Computed values

We ran RPBE at r2SCAN's lattice on Be substituting for Ga paired with Be at an interstitial site in wurtzite GaN (No. 186) (defect charge +1, Cs point symmetry) and found that its bond length Be-N (the shortest at the defect) is 1.589 Å and its bond length Be-N (the 2nd shortest at the defect) is 1.685 Å.